First-principles data

With HSE06 hybrid DFT, we obtain for the Mg_Si–V_O center in low quartz (SiO2) (charge -1, spin 1/2, about C1 symmetry, nucleus: O with 1 Si at 1.56 Å and 1 Mg at 1.84 Å, 3.38 Å from the atom with the most spin) a ¹⁷O isotropic hyperfine coupling constant of -13.6 MHz, an anisotropic part b of the ¹⁷O hyperfine interaction (A∥ = a_iso + 2b) of -2.98 MHz, an oxygen-17 quadrupole coupling constant (QCC) of -2.60 MHz, a nuclear quadrupole coupling asymmetry η of 0.07, a local spin population from Voronoi analysis of 0.021 electrons and a net s-electron spin within the atom's projector augmented-wave sphere of 0.002 electrons. With r2SCAN on HSE06 geometries, we obtain for interstitial H next to interstitial O in HfO2 in Pca21 (charge 0, spin 1/2, about C1 symmetry, nucleus: O with 1 H at 0.99 Å and 3 Hf at 2.14 to 2.40 Å, part of the defect, 2.29 Å from the atom with the most spin) (remark: this charge is never the stable one; the electron may be partly the host's own; in a test radical the isotropic part was over 25% off the all-electron value) a ¹⁷O isotropic hyperfine coupling constant of -11.1 MHz and an anisotropic part b of the ¹⁷O hyperfine interaction (A∥ = a_iso + 2b) of -3.44 MHz.